Calculated properties

Within r²SCAN+rVV10, initially bare Al(110), after adsorbing 6.7 I per nm² (0.90 nm² cell) (remark: this method missed its lab check on level shifts) is found to have a change in work function from the unmodified surface of 0.55 eV.